Computed values

Reacted ZrCl4 (split into Cl3Zr (on O) and Cl (on Si)) on amorphous SiO2 with 4.1 Si-CH3 per nm² (coverage 0.69 per nm²) was studied in r²SCAN on r²SCAN+rVV10 geometries (remark: one small patch, and a learned potential made the glass; other products may be lower), where its vacuum-level shift upon adsorption (vs. the adsorbate-free surface) equals 0.65 eV.